the second intermediate in the aqueous oxidation of the Ga-As bond of Ga(OH)2(H2O)-AsH2 (a cluster model of GaAs) by Br2 (3 further explicit waters, etchant at 1 mol/L, multistep oxidation; at this point: with the bond whole and no new group other than water on the metal after the oxidant has split) was studied in B3LYP-D4/C-PCM, where its Ga–As_LG distance (LG: leaving group) equals 2.520 angstrom.